Crystal  Symmetry  Theory  Result
orthorhombic C2NTi3  Immm  r2SCAN  phonon-limited resistivity at 300 K along the best direction in r2SCAN 12.28 μΩ cm; ratio of the highest to the lowest resistivity by direction in r2SCAN 1.17; phonon-limited resistivity at 77 K by Ziman's formula in r2SCAN 0.57 μΩ cm; rise of the phonon-limited resistivity with temperature at 300 K in r2SCAN 0.518 % per K; Drude lifetime of the electrons at 300 K in r2SCAN 12.7 fs; plasma energy in r2SCAN 5.40 eV
B2 ScRh  Pm-3m  r2SCAN  phonon-limited resistivity at 300 K along the best direction in r2SCAN 3.64 μΩ cm
orthorhombic Ho4Sb3Te  Pmmm  r2SCAN  phonon-limited resistivity at 300 K along the best direction in r2SCAN 19.99 μΩ cm
Zr3TaC2N2  R-3m  r2SCAN  phonon-limited resistivity at 300 K along the best direction in r2SCAN 18.43 μΩ cm
Tb2RhAl3  P63/mmc  r2SCAN  phonon-limited resistivity at 300 K along the best direction in r2SCAN 39.17 μΩ cm
Sc3Cu4Ge4  Immm  r2SCAN  phonon-limited resistivity at 300 K along the best direction in r2SCAN 13.90 μΩ cm; product of density and phonon-limited resistivity at 300 K 128.9 μΩ cm g/cm³
KNb6Se8  P-6  r2SCAN  phonon-limited resistivity at 300 K along the best direction in r2SCAN 105.05 μΩ cm; ratio of the highest to the lowest resistivity by direction in r2SCAN 56.52; phonon-limited resistivity at 77 K by Ziman's formula in r2SCAN 62.45 μΩ cm; rise of the phonon-limited resistivity with temperature at 300 K in r2SCAN 0.346 % per K; Drude lifetime of the electrons at 300 K in r2SCAN 4.0 fs; plasma energy in r2SCAN 1.99 eV
cubic CPbTm3  Pm-3m  r2SCAN  phonon-limited resistivity at 300 K along the best direction in r2SCAN 30.25 μΩ cm
monoclinic Bi8Pd3Rh  P2/m  r2SCAN  phonon-limited resistivity at 300 K along the best direction in r2SCAN 20.86 μΩ cm
ε-Hf3N2  -  r2SCAN  phonon-limited resistivity at 300 K along the best direction in r2SCAN 20.54 μΩ cm
Ho4PtSi3  Pmm2  r2SCAN  phonon-limited resistivity at 300 K along the best direction in r2SCAN 33.68 μΩ cm
Ti3GaN  Cmcm  r2SCAN  phonon-limited resistivity at 300 K along the best direction in r2SCAN 15.63 μΩ cm
rhombohedral C3NZr4  R-3m  r2SCAN  phonon-limited resistivity at 300 K along the best direction in r2SCAN 11.76 μΩ cm
Zr4CuAs  I422  r2SCAN  phonon-limited resistivity at 300 K along the best direction in r2SCAN 41.82 μΩ cm; ratio of the highest to the lowest resistivity by direction in r2SCAN 2.98; phonon-limited resistivity at 77 K by Ziman's formula in r2SCAN 12.73 μΩ cm; rise of the phonon-limited resistivity with temperature at 300 K in r2SCAN 0.356 % per K; Drude lifetime of the electrons at 300 K in r2SCAN 7.4 fs; plasma energy in r2SCAN 2.96 eV
Sc6Ir2O  P21/c  r2SCAN  phonon-limited resistivity at 300 K along the best direction in r2SCAN 191.01 μΩ cm
hexagonal CaCu4Ga  P-6m2  r2SCAN  phonon-limited resistivity at 300 K along the best direction in r2SCAN 5.92 μΩ cm